Computed values

formula, space group, method, remark, highest optical phonon frequency at Γ [cm⁻¹]
Ni3Sb, "Pm-3m, No. 221", PET-OMat-S (machine-learned potential), without LO-TO splitting, 243